First-principles data

formula, case, method, remark, result
gas-phase reaction Li(OMe) → LiH + HCHO, -, CCSD(T)//PBE0-D3(BJ), not checked against measurements; the saddle lies below the separated products, activation enthalpy at 298 K (one step) 166.3 kJ/mol
amorphous MgSiO3, "reaction Si-O + H2O → Si-OH + H-O of one molecule with one Si-O bond, at one 1.62 Å bond picked as typical, with the attacked Si bonded to 4 O, and the leaving O to 1 Si and 2 Mg at angles of 98° and 130° to the bond", r2SCAN+rVV10, "barely checked against measurements; a learned potential made the glass; other bonds change too; probably about 0.2 eV too low, to judge by coupled cluster on molecules; the search is unsure in glasses with a metal; includes the molecule's move from another atom, where it may react more easily; the attacked bond doesn't fully break", activation barrier (from the molecule's lowest state beside the bond) 2.78 eV
reactant complex of the gas-phase protolysis WH2Cp2 + CH3OH → WH2(CH3O)Cp + CpH, singlet state, ωB97X-D3(BJ), -, H-C distance (bond that the reaction forms) 2.64 Å; H-C Mayer bond order (bond that the reaction forms) 0.00
gas-phase dissociation nBuOH → nBu + OH, parent molecule: 1-butanol, PBE0-D3(BJ)//ωB97X-D3(BJ), not checked against measurements, bond dissociation energy at 0 K 3.84 eV